First-principles data

At the r²SCAN+rVV10 level, KLiZnSe2 (I-4m2) shows a volume of 23 Å³ per atom.